Task: estimate the r²SCAN result for CuScSnS3 in P21/m.
Answer: calculated volume deformation potential of the minimum direct band gap 0.43 eV and bulk modulus −V(∂P/∂V) 48.9 GPa

Q: What does r²SCAN give for Ca2La3Sb3O14 in R-3m?
A: The calculated volume deformation potential of the minimum direct band gap is -5.89 eV and the bulk modulus −V(∂P/∂V) is 153 GPa.

Task: estimate the r²SCAN+U result for NaFeO2 in P41212.
Answer: calculated volume deformation potential of the minimum direct band gap 0.18 eV, d ln M/d ln V 0.06 and bulk modulus −V(∂P/∂V) 64.6 GPa

Q: What does r²SCAN give for Gd3Y13O24 in C2?
A: The calculated volume deformation potential of the minimum direct band gap is -2.87 eV, the d ln M/d ln V is 0.02 and the bulk modulus −V(∂P/∂V) is 147 GPa.

Task: estimate the r²SCAN+rVV10 result for Cu2GeF8 in C2/m.
Answer: calculated volume deformation potential of the minimum direct band gap 0.88 eV, d ln M/d ln V 0.08 and bulk modulus −V(∂P/∂V) 33.3 GPa

Task: estimate the r²SCAN+U result for FeNbF6 in P-1.
Answer: calculated volume deformation potential of the minimum direct band gap -0.20 eV, d ln M/d ln V 0.01 and bulk modulus −V(∂P/∂V) 10.7 GPa

Q: What does r²SCAN+rVV10 give for Ba2SrGa2As4 in C2/m?
A: The calculated volume deformation potential of the minimum direct band gap is 1.30 eV and the bulk modulus −V(∂P/∂V) is 42.7 GPa.

Q: What does r²SCAN give for AgAlGeS4 in I-4?
A: The calculated volume deformation potential of the minimum direct band gap is 0.66 eV and the bulk modulus −V(∂P/∂V) is 40.0 GPa.

Task: estimate the r²SCAN+rVV10 result for Mn3PtS8 in R-3m.
Answer: calculated volume deformation potential of the minimum direct band gap 1.08 eV, d ln M/d ln V 0.24 and bulk modulus −V(∂P/∂V) 30.6 GPa

Q: What does r²SCAN give for Ba2Cu2O3 in C2/m?
A: The calculated volume deformation potential of the minimum direct band gap is -3.04 eV and the bulk modulus −V(∂P/∂V) is 48.6 GPa.

Task: estimate the r²SCAN result for AgCrHfS4 in Cm.
Answer: calculated volume deformation potential of the minimum direct band gap 0.41 eV, d ln M/d ln V 0.17 and bulk modulus −V(∂P/∂V) 45.8 GPa

Q: What does r²SCAN+U give for ZnMoF5 in C2/c?
A: The calculated volume deformation potential of the minimum direct band gap is -1.56 eV, the d ln M/d ln V is 0.04 and the bulk modulus −V(∂P/∂V) is 60.2 GPa.

Q: What does r²SCAN give for MgInGaF6 in P312?
A: The calculated volume deformation potential of the minimum direct band gap is 3.41 eV and the bulk modulus −V(∂P/∂V) is 39.0 GPa.

Task: estimate the r²SCAN result for CsTbP4O12 in P21 (remark: 4f levels left out).
Answer: calculated volume deformation potential of the minimum direct band gap -2.04 eV and bulk modulus −V(∂P/∂V) 57.2 GPa

Task: estimate the r²SCAN result for Rb2LaNb2O7Cl in P4/mmm.
Answer: calculated volume deformation potential of the minimum direct band gap 1.51 eV and bulk modulus −V(∂P/∂V) 57.6 GPa

Q: What does r²SCAN+rVV10 give for C26H22CuN4O10 in P-1?
A: The calculated volume deformation potential of the minimum direct band gap is 2.29 eV and the bulk modulus −V(∂P/∂V) is 12.1 GPa.